DFT results

Ti(ads) on the Mn5Si3-type Ti5Si3(10-11) surface (Si/Ti termination), most stable termination, unreconstructed by PBEsol (remark: not checked against measurements; uses lower magnetic states in which it wasn't relaxed) → effective formation energy with chemical potentials set by the stoichiometric bulk crystal at 300 °C 0.16 eV
gaseous SiF2(NiPr2), name: (diisopropylamido)difluorosilicon by B2GP-PLYP-D3(BJ)//ωB97X-D3(BJ) (remark: not checked against measurements) → vertical ionisation energy (VIE) 7.78 eV, adiabatic ionization energy 6.77 eV, VEA 0.71 eV, adiabatic electron affinity E_ea 1.64 eV, vertical detachment energy of the anion 2.50 eV
Al(CH3CH(CH2)CH3)2I adsorbed on Al-terminated θ-CuAl2(001) by detailed balance with unit sticking on r2SCAN+rVV10//rev-vdW-DF2 (remark: the same calculation in rev-vdW-DF2 missed its lab check on binding energies) → desorption rate constant at 200 °C, log10(k/s⁻¹) 0.5, desorption rate constant at 300 °C, log10(k/s⁻¹) 3.6, desorption rate constant at 400 °C, log10(k/s⁻¹) 5.7
sulfur vacancy near the interface between hexagonal BN and monolayer MoS2, 1.5 Å into the monolayer MoS2 from interface 1, total charge 0, reaction: the S vacancy + H2 → 2 H on its cations by r2SCAN+rVV10 (remark: one path at one site in one model; may include a change elsewhere in the stack; a lower spin state wasn't relaxed; not checked against measurements) → forward energy barrier 0.38 eV, activation energy for the reverse reaction, E_a,r 0.96 eV
*CH2CHCHC → *CHCHCHC + *H on NbSi2(10-12) (Si-terminated) by r2SCAN+rVV10//rev-vdW-DF2 (remark: not checked against measurements) → reaction energy for separately adsorbed reactants and products -0.55 eV
fluorinated α-Al2O3(1-102), with 8.2 terminal F and 8.2 bridging F per nm², band of the Al-F stretch of F bonded to Al (the lower in wavenumber of 2 such; 9 modes per cell), cell area 1.2 nm² by rev-vdW-DF2 → mean length of the bonds involved in the stretch 1.639 Å
β-Si3N4 (space group P63/m), interstitial Fe, charge 0, spin 1, about S6 symmetry, nucleus: Si with 4 N at 1.73 to 1.74 Å, 3.46 Å from the atom with the most spin, mean of 6 alike by PBEsol on HSE06 geometries → integrated spin magnetization in the atom's Voronoi volume -0.003 electrons
reaction C2* → 2 C* on Mo(110) precovered with 10.7 O per nm², surface cell area 1.12 nm² by harmonic transition-state theory on optB88-vdW//rev-vdW-DF2 (remark: the same calculation in rev-vdW-DF2 missed its lab check on clean surfaces' barriers; the layer rearranges into a higher form than its reference, and a lower one may exist; the layer has a lower arrangement that the search missed) → log10(k_1/s⁻¹), forward step, T = 200 °C 4.9, log10(k_1/s⁻¹), forward step, T = 300 °C 6.4, log10(k_1/s⁻¹), forward step, T = 400 °C 7.4
InGaZnO4 (amorphous, quench rate = 270 K/ps), In atom (with a share of the trapped electrons; neighbours O at 2.15, 2.22 and 2.33 Å; nearest metal Zn at 3.01 Å; 2.03 Å from the defect) at an O vacancy holding one H (charge -1; as H on metal; the missing O was bonded to 2 In and 1 Ga; nearest metals Zn at 1.7 Å, In at 2.0 Å, In at 2.5 Å, Zn at 3.0 Å and Ga at 3.5 Å) by HSE06 ΔSCF on r2SCAN geometries (remark: not checked against measurements; a learned potential made the glass; it may ionize in a larger cell; metals trap two of the electrons, and in HSE06 such forms are almost never as stable as charge +1; without the cell's charged background, about 0.2 eV higher per unit of positive charge) → In 3d core-level shift (CLS) from the mean In binding energy in the pristine film -1.20 eV
gaseous Ga(NEtMe)3⁻, doublet, anion of: tris(ethylmethylamido)gallium by ωB97X-D3(BJ) → Ga partial atomic charge (Hirshfeld) 0.23 e, least positive Hirshfeld charge on one ethylmethylamido ligand -0.43 e, most positive Hirshfeld charge on one ethylmethylamido ligand -0.40 e, Hirshfeld spin density on Ga 0.63, Hirshfeld spin population on each ethylmethylamido ligand 0.12
SiO2/Si(110) (model 2), Si dangling bond (backed by three O) (charge +1; 3.2 Å into the amorphous SiO2 from the interface; nearest its centre are Si at 0.0 Å, O at 1.6 Å and O at 1.6 Å) in a stack by PBEsol on HSE06 geometries (remark: atoms' shifts narrowly missed their lab check; one small model of the interface) → defect-induced initial-state O 1s binding-energy shift for one atom 3.7 Å from the defect center (higher-valued of 2 site types at that distance) 1.16 eV, initial-state O 1s core-level shift (CLS) in binding energy due to the defect for a single atom at 3.8 Å from its centre (lower in value of 2 inequivalent sites there) 0.62 eV, defect-induced initial-state O 1s binding-energy shift for one atom 3.8 Å from the defect center (higher-valued of 2 site types at that distance) 0.98 eV
zinc-blende GaP, V(Ga)–V(P) pair, charge +1, spin 1/2, about Cs symmetry, nucleus: Ga with 4 P at 2.35 to 2.38 Å, 2.35 Å from the atom with the most spin by HSE06 (remark: the isotropic part lacks core polarization) → isotropic hf interaction constant a of ⁶⁹Ga -52.6 MHz, ⁶⁹Ga anisotropic hyperfine parameter b (A∥ = a + 2b) -1.69 MHz
O vacancy with 2 added H atoms near the amorphous Al2O3/amorphous SiO2 interface, at a depth of 1.2 Å in amorphous Al2O3 from interface 1 by HISS (remark: one site in one model; a metastable level in HSE06; the passivant doesn't stay bonded at the defect; includes a wider rearrangement of the stack; an unsure charge correction; the same calculation in HSE06 missed its lab check) → thermodynamic transition level ε(+4/+3) relative to the valence band maximum of amorphous Al2O3 4.14 eV, thermodynamic transition level ε(+3/+2) relative to the valence band maximum of amorphous Al2O3 1.85 eV
ligand exchange between ScBr3 and SiH3N(CH3)2 to give Sc(N(CH3)2)Br2 and SiH3Br in the gas phase by collision-limit rate theory on PW6B95-D3(BJ)//ωB97X-D3(BJ) (remark: not checked against measurements; no saddle was found, and the real rate may be far lower; the pair may be trapped as a complex) → decadic logarithm of an upper limit on the reaction rate constant in cm³ per molecule per second at 100 °C in the high-pressure limit -15.4, decadic logarithm of an upper limit on the reaction rate constant in cm³ per molecule per second at 200 °C in the high-pressure limit -14.2, decadic logarithm of an upper limit on the reaction rate constant in cm³ per molecule per second at 300 °C in the high-pressure limit -13.4, decadic logarithm of an upper limit on the reaction rate constant in cm³ per molecule per second at 400 °C in the high-pressure limit -12.8
zinc-blende SiGe (space group F-43m, cubic), V(Si)–H(i) pair, an ordered alloy, charge 0, spin 1/2, about Cs symmetry, nucleus: Si with 4 Ge at 2.40 to 2.41 Å, 6.08 Å from the atom with the most spin, mean of 2 alike by HSE06 → integrated spin magnetization in the atom's Voronoi volume 0.019 electrons, s-orbital spin population in the atom's PAW sphere 0.001 electrons, site-projected net spin of p character (PAW sphere) 0.007 electrons
amorphous gallium-zinc oxide (1:1 Ga:Zn), Ga atom (bonded to 5 O; 2.83 Å from the defect) at an O vacancy holding one H (charge -1; as H on metal; the missing O was bonded to 2 Ga and 2 Zn; nearest metals Ga at 1.3 Å, Zn at 1.8 Å, Zn at 2.1 Å, Zn at 3.2 Å and Zn at 3.4 Å) by HSE06 on r2SCAN geometries (remark: such values missed their lab check; a learned potential made the glass; metals trap two of the electrons, and in HSE06 such forms are almost never as stable as charge +1) → quadrupole interaction constant C_Q of the ⁷¹Ga nucleus -22.5 MHz
the reaction SiH2Cl2* → SiH2Cl* + Cl* on Rh(111) by harmonic transition-state theory on RPBE//rev-vdW-DF2 (remark: it probably has a faster way to split; only an estimate, as no saddle converged; a reactant or product has no intact minimum) → common logarithm of the rate constant of the back reaction in s⁻¹ per site, at 300 °C and unit coverages 3.1
interstitial oxygen at the Σ = 11 (113)[1-10] symmetrical tilt grain boundary in fluorite-type NiSi2, most favorable interstitial site, 1 solute per 0.72 nm² of boundary by r2SCAN (remark: not checked against measurements) → energy of the segregated solute minus that of the solute at an interstitial site in bulk NiSi2 -1.76 eV
Zn and Sn co-doped wurtzite GaN (16.7% and 16.7% of cation sites, respectively), fully relaxed, single Ga32Zn8Sn8N48 SQS by r2SCAN+rVV10 → mean BEC of N perpendicular to c -2.66 e, mean Z*_zz of N (z ∥ c) -2.80 e
bare CoSi2(111), ending in a Si-Co-Si trilayer, O atom (bonded to 2 Si of the surface) of adsorbed atomic O, coverage 0.91 per nm² by r2SCAN ΔSCF on r2SCAN+rVV10 geometries (remark: its lab check passed, but had no case like this; a bond of the surface opens) → O 1s core-level binding energy (CLBE, Fermi-level reference, aligned to one measured peak) 530.27 eV
NO adsorbed on clean Ge(100)-(2×2), primitive cell, buckled dimers, molecular adsorption, coverage 0.78 nm⁻² by r2SCAN+rVV10 (remark: this method missed its lab check) → adsorption energy (negative if bound) -0.84 eV
reaction GeH2(OH)(g) + e⁻ → GeH(OH)⁻(g) + H(g) by B2GP-PLYP-D3(BJ)//ωB97X-D3(BJ) (remark: not checked against measurements) → thermodynamic threshold (T = 0 K) 1.23 eV
bare monoclinic HfO2(-111), ordered monolayer of the alcohol C4H10O (R-OH → RO* + H*, R = butyl, H* on a surface anion), 4.58 molecules per nm², 2 per cell by rev-vdW-DF2 (remark: this kind of calculation missed its lab check; protons moved, so the layer isn't quite the equation's product) → d_SAM (top uncoated-surface atom to top adsorbate atom, excl. H) 4.6 Å
a shorted capacitor of tetragonal (P4mm) KNbO3 (001) between RuO2-ended SrRuO3(001) electrodes, 17 cation planes thick, ending in KO, cubic perovskite SrRuO3 strained to fit the film, abrupt single-domain model by TASK on r2SCAN+rVV10 geometries (remark: the same calculation in r2SCAN+rVV10 missed its lab check; sensitive to spin; includes any change in the interface's bonding) → ferroelectric modulation of the electron barrier height (polarisation away from minus towards the electrode) 0.98 eV